HSE06 run on α-Al2O3, pair made of aluminum-site calcium and aluminum-site zirconium, charge +1, spin 1/2, about C1 symmetry, nucleus: O with 3 Al at 1.86 to 1.93 Å, 1 O at 2.12 Å and 1 Ca at 2.13 Å, 2.12 Å from the atom with the most spin finished: net p spin on the atom (in its PAW sphere) = 0.370 electrons